TaSiC$_2$ in P3m1, No. 156, ordered, space group P3m1, 12% unlike pairs by RPBE => density of states within about 0.4 eV of the Fermi energy 0.220 states/eV per atom
Ba$_2$LaCu$_2$TaO$_8$ in P4/mmm, No. 123 by GGA-PBEsol (remark: doubtful) => density of states within about 0.4 eV of the Fermi energy 0.161 states/eV per atom
W$_3$VS$_7$Se in P3m1, No. 156, +2% equibiaxial strain in (0001) by GGA-PBEsol => density of states within about 0.4 eV of the Fermi energy 0.194 states/eV per atom, electron spin polarization in an energy window around E$_F$ -17.93 %, maximum local spin moment 0.465 μB
Mo$_3$AlC$_2$ MAX phase by r²SCAN+rVV10 => density of states within about 0.4 eV of the Fermi energy 0.688 states/eV per atom
Sr$_3$Nb$_2$ZrO$_9$ in P-3m1, No. 164 by WC => density of states within about 0.4 eV of the Fermi energy 0.220 states/eV per atom
InB$_5$N$_4$Sb$_2$ in Cm, No. 8 by GGA-PBE (remark: doubtful: the cells may differ in a second way, such as a distortion that only some of them made, so their differences needn't come from the stated change) => density of states within about 0.4 eV of the Fermi energy 0.097 states/eV per atom
VNiI2F in C2/m by DFT-LDA => density of states within about 0.4 eV of the Fermi energy 0.870 states/eV per atom, maximum local spin moment 2.403 μB
Co3Ni2Si10 in C2/m by DFT-LDA => density of states within about 0.4 eV of the Fermi energy 0.207 states/eV per atom
Mo$_2$Sn$_2$S$_7$Se in P3m1, No. 156 by GGA-PBE => density of states within about 0.4 eV of the Fermi energy 0.192 states/eV per atom
TaRh2CuAl8 in Cmmm by DFT-LDA => density of states within about 0.4 eV of the Fermi energy 0.408 states/eV per atom
HfV$_4$C$_3$ in P6$_3$/mmc, No. 194, +2% uniaxial deformation along [0001] by GGA-PBEsol => density of states within about 0.4 eV of the Fermi energy 0.683 states/eV per atom, total energy per atom referenced to zero strain 4.337 meV atom⁻¹, uniaxial stress (tension positive) 6.277 GPa
NbIrSi in Pnma, No. 62 by optB88-vdW => density of states within about 0.4 eV of the Fermi energy 0.431 states/eV per atom
InWO$_3$ in Pm-3m, No. 221, R-3c symmetry prior to optimization by PW91 (remark: doubtful) => density of states within about 0.4 eV of the Fermi energy 0.248 states/eV per atom
Hf$_3$ZrTi$_2$N$_6$ in P-1, No. 2, -1.6% equibiaxial strain in (001) by GGA-PBEsol (remark: doubtful: it relaxed to a cell whose proportions differ from the given one's by over 8%) => density of states within about 0.4 eV of the Fermi energy 0.347 states/eV per atom, total energy per atom referenced to zero strain 8.722 meV atom⁻¹, avg. in-plane stress (+ = tension) -8.314 GPa
InAuS in Pma2 by r²SCAN+rVV10 (remark: doubtful: it relaxed to a cell whose proportions differ from the given one's by over 8%) => density of states within about 0.4 eV of the Fermi energy 0.186 states/eV per atom
ZnTe5 in Pmna by DFT-LDA (remark: doubtful) => density of states within about 0.4 eV of the Fermi energy 0.526 states/eV per atom
ReCoP in Pnma, No. 62, shear strain of +2.25% between the [010] and [100] directions by GGA-PBEsol => density of states within about 0.4 eV of the Fermi energy 0.809 states/eV per atom
LiFeNbO4 in Imma, -2.4% uniaxial strain along [100] by DFT-LDA (remark: doubtful) => density of states within about 0.4 eV of the Fermi energy 0.379 states/eV per atom, electron spin polarization in an energy window around E$_F$ -71.12 %
NbHfO4 in No. 4, on the lattice of HfTiO4 by GGA-PBEsol => density of states within about 0.4 eV of the Fermi energy 0.428 states/eV per atom
CoAgCu in P3m1, No. 156, -4.5% biaxial strain parallel to (0001), zero out-of-plane strain by GGA-PBEsol => density of states within about 0.4 eV of the Fermi energy 0.762 states/eV per atom, maximum local spin moment 1.661 μB, total energy per atom referenced to zero strain 86.42 meV atom⁻¹
Mn in Fmmm, No. 69 by LDA (VWN) => density of states within about 0.4 eV of the Fermi energy 1.849 states/eV per atom, maximum local spin moment 1.123 μB; vs measured: Mn (α-Mn, I-43m): ordered moment = 1.78 μB (for Mn, second of four inequivalent moments)
TiCrAlC in P3m1, No. 156 by GGA-PBEsol => density of states within about 0.4 eV of the Fermi energy 0.621 states/eV per atom
HfZrMo$_2$N$_4$ in Cm, No. 8 by GGA-PBE => density of states within about 0.4 eV of the Fermi energy 0.237 states/eV per atom
W2Sn2S5Te3 in P3m1, -1% biaxial strain in the (0001) plane by rev-vdW-DF2 => density of states within about 0.4 eV of the Fermi energy 0.282 states/eV per atom, total energy per atom referenced to zero strain 2.318 meV atom⁻¹, avg. in-plane stress (+ = tension) -1.644 GPa